1. Co3Fe2Mn(101) surface in P4/mmm, 10.7 Å film: HSE06 (remark: doubtful) spin polarisation near the Fermi level 33.82 %